We ran r2SCAN+rVV10 on the reaction MoOCl4 → MoOCl3* + Cl* at a full inhibitor layer of pyridine (bound by pyridine → C5H4N* + ½ H2; 4.6 per nm²) on bare (110) face of molybdenum (simulation cell cross-section 1.54 nm²) (remark: not checked against measurements) and found that its adsorbed-product state energy with respect to the isolated reactants is -2.59 eV. We ran hybrid DFT (HSE06) on a-In-Ga-Zn-O (In:Ga:Zn = 2:1:2) containing an H_i defect (average over 5 sites with 2 Zn around the site) (remark: a learned potential made the glass; probably too shallow; leaves out levels buried in the valence band) and found that its ε_occ(H) − E_CBM, q = -1 is -1.61 eV. When C bulk diffusion in Nb (bcc) is calculated with RPBE (remark: the same calculation in r2SCAN missed its lab check), the migration barrier of the interstitial C is 1.35 eV. When S occupying a single Al vacancy 2.7 Å below the γ-TiAl(110) surface with Al termination (Miller indices in the 4-atom cell setting) is calculated with rev-vdW-DF2, the S height above the topmost atoms of the clean surface is -2.58 Å, the S displacement from the ideal lattice site is 0.16 Å, the distance between S and the closest Al atom is 2.63 Å, the distance between S and the closest Ti atom is 2.69 Å, the q_Bader(S) is -1.45 e and the maximal displacement magnitude among host atoms is 0.12 Å. When an inhibitor layer of benzoic acid (bound by PhCOOH + OH* → C7H5O2* + H2O) on a-SiO2 (4.1 OH/nm²) (1.45 nm² surface unit cell, packing density 0.7 molecules/nm²) is calculated with r2SCAN+rVV10 (remark: one patch of a glass that a learned potential made; the slab has a lower form), the θ_vdW is 0.30, the diameter of the largest gap in the layer is 8.7 Å and the mean z_top of the molecules above the surface is 1.5 Å. We ran r2SCAN+rVV10 on one Ne atom in phosphosilicate glass with one P to eight Si (modelled as Si32P4O74) (at one cell's bottleneck, in a ring of 10 Si, 1 P and 11 O atoms, centred 2.21 Å from the nearest atom of the undisturbed glass, closest contact Ne to O 2.41 Å) (remark: not checked against measurements; the glass is a bond-switching model) and found that its E_TS − E_gas for permeation (TS: highest point of the easiest path through the glass, gas: free-gas reference state) is 0.27 eV, its diffusion activation energy E_D (maximum along the most favourable pathway through the glass, measured from the most stable site) is 0.42 eV and its zero-point energy correction to the permeation barrier is 0.03 eV. We ran r2SCAN-D4//ωB97X-D3(BJ) on gaseous C2HF (name: fluoroacetylene) (remark: this method's mean absolute error is over its lab check's limit; the ion is at best metastable) and found that its EA_adiab is 0.00 eV. We ran DFT (PBEsol) on a 6-atom Ta cluster on bare θ-TaN(0001), ending in Ta (lowest heaped or upright form) and found that its shortest Ta-Ta bond length in the cluster is 2.59 Å, its shortest distance to a surface Ta atom is 2.65 Å, its Bader charge transfer from the cluster to the support (positive when the cluster loses electrons) is -0.46 e, its total Hirshfeld spin moment of the cluster is 0.0 μ_B and its E_adh, frozen free-cluster reference (positive = bound) is 22.31 eV. We ran CCSD(T)//ωB97X-D3(BJ) on the gas-phase dissociation SiMeEt → SiEt + CH3 (remark: not checked against measurements) and found that its dissociation energy at 0 K is 3.14 eV. We ran r2SCAN ΔSCF on a Zn atom (neighbours O at 1.87, 1.90 and 1.93 Å; nearest metal In at 2.99 Å; 1.94 Å from the defect) at an O vacancy (charge +2; the missing O was bonded to 1 In and 3 Zn; nearest metals Zn at 1.9 Å, Zn at 2.1 Å, In at 2.6 Å, Zn at 2.9 Å and Ga at 3.3 Å) in amorphous InGaZnO4 (cooled at 270 K/ps) (remark: not checked against measurements; a learned potential made the glass; includes a lasting rearrangement of the glass; without the cell's charged background, about 0.2 eV higher per unit of positive charge) and found that its ΔBE(Zn 2p) relative to the Zn mean in the defect-free film is 0.43 eV. When MoF5 on Si-terminated tetragonal MoSi2(112) is calculated with detailed balance with unit sticking on RPBE//rev-vdW-DF2 (remark: the same calculation in rev-vdW-DF2 missed its lab check on binding energies), the log10(k_d/s⁻¹) for desorption at 200 °C is 0.6, the log10(k_d/s⁻¹) for desorption at 300 °C is 3.7 and the log10(k_d/s⁻¹) for desorption at 400 °C is 5.8. When the gas-phase reaction Sn(dmamp)2 + H2O → Sn(OH)(dmamp) + Hdmamp (dmamp: 1-dimethylamino-2-methyl-2-propoxo) is calculated with ωB97M-V//PBE0-D3(BJ) (remark: not checked against measurements), the reaction enthalpy at 298 K is 37.1 kJ mol⁻¹, the reaction free energy at 298 K and 1 bar is 20 kJ mol⁻¹, the reaction free energy at 500 K and 1 bar is 7 kJ mol⁻¹ and the reaction free energy at 700 K and 1 bar is -6 kJ mol⁻¹. We ran hybrid DFT (HSE06) on Mg3Au in P63cm (r2SCAN structure) and found that its areal ballistic conductance for transport normal to the (0001) plane is 0.405 ×10¹⁵ S/m², its areal ballistic conductance for transport normal to the (10-10) plane is 0.484 ×10¹⁵ S/m², its areal ballistic conductance for transport normal to the (11-20) plane is 0.498 ×10¹⁵ S/m² and its areal ballistic conductance for transport normal to the (10-11) plane is 0.471 ×10¹⁵ S/m². When the etch step (*Ge)2(*SiH)SiH + H(g) → (*Ge)(*SiH)SiH2 + *Ge• (H• breaking the Si-Ge back bond, from the Si side; Ge in place of two of the site's Si neighbours) on Si(100) 2×1 with both atoms of every dimer bearing one H (1.18 nm^2 surface supercell) is calculated with HSE06-D3(BJ)//r2SCAN+rVV10 (remark: not checked against measurements), the energy of reaction, separated reactants to product is -1.07 eV. When Si–O bond cleavage in Si(OH)F2-OSiH3 (a cluster model of SiO2) by OH⁻ in aqueous solution (3 extra explicit H2O, [etchant] = 1 M, associative pathway) is calculated with LC-ωPBE-D3(BJ)/SMD//B3LYP-D4 (remark: this method missed its lab check), the reactant-complex free energy at 25 °C, referenced to the free reactants is -31.5 kJ mol⁻¹, the Gibbs free energy of the first transition state (Si-O bond formation and 2 H transfers) relative to the separated reactants at 25 °C is 22.4 kJ mol⁻¹, the Gibbs energy of the addition intermediate at 25 °C measured from the isolated reactants is -51.3 kJ mol⁻¹, the Gibbs energy of the Si–O cleavage transition state (TS2) at 25 °C measured from the reactants at infinite separation is 12.1 kJ mol⁻¹ and the Gibbs free energy of the product complex relative to the separated reactants at 25 °C is -44.7 kJ mol⁻¹. When gaseous Fe(O2CH)2 (name: bis(formato)iron) is calculated with binary-encounter-Bethe (BEB) theory on Hartree-Fock orbitals with an ωB97M-V threshold (remark: not checked against measurements; Hartree-Fock's electronic state may differ from DFT's), the ionization rate constant K_iz for Maxwellian electrons at T_e = 2 eV is 8.4e-17 m³/s, the ionization rate constant K_iz for Maxwellian electrons at T_e = 3 eV is 9.3e-16 m³/s, the ionization rate constant K_iz for Maxwellian electrons at T_e = 5 eV is 8e-15 m³/s and the ionization rate constant K_iz for Maxwellian electrons at T_e = 10 eV is 5.4e-14 m³/s. When the Si adatom on Ni/Si-terminated fluorite NiSi2(331) (lowest-energy termination, no surface reconstruction) is calculated with DFT (PBEsol) (remark: not checked against measurements; which defect holds an off-stoichiometry is unsure; this ideal face wouldn't be stable in equilibrium), the effective formation energy with chemical potentials set by the stoichiometric bulk crystal at 300 °C is 0.23 eV. When the gas-phase silylation SiH2Cl2 + SiHCl3 → SiH2ClSiCl3 + HCl is calculated with transition-state theory with Eckart tunneling on ωB97M-V//ωB97X-D3(BJ) (remark: not checked against measurements), the decadic logarithm of the fraction of reactive collisions in the infinite-pressure limit at 100 °C is -41.8, the decadic logarithm of the fraction of reactive collisions in the infinite-pressure limit at 200 °C is -34.1, the decadic logarithm of the fraction of reactive collisions in the infinite-pressure limit at 300 °C is -29.0 and the decadic logarithm of the fraction of reactive collisions in the infinite-pressure limit at 400 °C is -25.4. When polar Pca2₁ Hf0.5Zr0.5O2 containing Ca on 3.12% of cation sites together with compensating O-site vacancies on 1.56% of O sites (-2% biaxial strain relative to the polar phase's (001) plane, lowest-energy orientation for this phase, one Zr16Hf15CaO63 SQS cell) is calculated with r2SCAN+rVV10 (remark: not checked against measurements), the short lattice constant of the pseudocubic cell is 4.944 Å, the intermediate pseudocubic lattice parameter is 5.148 Å and the largest pseudocubic lattice parameter is 5.276 Å. When one H2O molecule in amorphous SiO_x (x = 1.5) in a supercell of composition Si44O66 (most stable site in a single supercell, center 2.78 Å from the nearest unperturbed host atom, shortest guest–host distance d(H–O) = 2.02 Å) is calculated with PBE0-D3(BJ) on r2SCAN+rVV10 geometries (remark: not checked against measurements; the glass is a bond-switching model), the energy of solution from the gas phase (negative if energetically favourable) is -0.54 eV. When the nearest metal to an H on metal at interstitial H (charge -1) in indium gallium oxide (amorphous, 2 In per 1 Ga) is calculated with LAK ΔSCF on r2SCAN geometries (remark: not checked against measurements; a learned potential made the glass; without the cell's charged background, about 0.2 eV higher per unit of positive charge; some sites include a lasting rearrangement of the glass; most sites probably have a lower form), the ΔE_B(In 3d) relative to the In average in the defect-free film (mean of 6 sites where the atom is In) is -0.12 eV, the minimum In 3d core-level binding-energy shift over 6 In sites (relative to the In mean in the defect-free film) is -0.70 eV and the In 3d core-level binding energy shift relative to the In average in the defect-free film (maximum over 6 sites where the atom is In) is 0.43 eV. We ran hybrid DFT (HSE06) on B migration by the vacancy mechanism in C in Fd-3m (path: the lowest for long-range travel, on C's site, paired with a vacancy of C, charge -1) (remark: the same calculation in r2SCAN missed its lab check) and found that its lowest eigenvalue of the saddle-point elastic dipole tensor relative to the orientation-averaged ground state (positive for lattice expansion) is -28.2 eV, its middle principal value of the elastic dipole difference between the transition state and the orientational average of the ground state, positive for expansion is 8.2 eV and its largest principal value of the saddle-point elastic dipole tensor relative to the orientationally averaged ground-state dipole tensor (positive for lattice expansion) is 15.5 eV. We ran r2SCAN+rVV10 on one HF molecule in CH2-bridged OSG (SiCOH) with CH2 at 25% of the bridging sites (modeled as Si32C16O48H32) (energetically preferred site in one glass model, centered 2.44 Å from the nearest atom of the unperturbed network, closest approach H–O at 1.72 Å, guest at rest) (remark: the glass is a bond-switching model) and found that its highest harmonic vibrational wavenumber of the guest in the rigid glass is 3540 1/cm, its guest harm. vib. freq. (2nd highest, glass fixed) is 770 1/cm, its 3rd highest harmonic eigenfrequency of the guest with the glass immobilised is 610 1/cm, its 4th highest guest harmonic frequency in the frozen-host approximation is 180 1/cm, its 5th highest guest harmonic frequency in the frozen-host approximation is 100 1/cm and its 6th highest guest harmonic frequency in the frozen-host approximation is 50 1/cm. When the reaction Ir(CH2CCH2)(CO)3* → Ir(CO)3* + CH2CCH2* on Si-terminated IrSi(011) (axes b < a < c) is calculated with harmonic transition-state theory on optB88-vdW//rev-vdW-DF2 (remark: the same calculation in rev-vdW-DF2 missed its lab check on barriers), the log10(k_f/s⁻¹) at 200 °C is 6.6, the log10(k_f/s⁻¹) at 300 °C is 7.7, the log10(k_f/s⁻¹) at 400 °C is 8.5 and the log₁₀(k_−1/s⁻¹), reverse step, per site with θ = 1 for each reacting adsorbate, T = 300 °C is 7.4.